Computed values

r2SCAN gives LaYP₂ (space group R3̄m) a total magnetic moment per atom of 0.00 μB per atom. r2SCAN+rVV10 predicts that Li₃CuS₂ (space group Ibam) has a total magnetic moment per atom of 0.00 μB per atom. r2SCAN gives Na(O₂)₂ (space group C2/m) a total magnetic moment per atom of 0.00 μB per atom. r2SCAN gives V₃CoB₂ (space group Amm2) a total magnetic moment per atom of 0.36 μB per atom.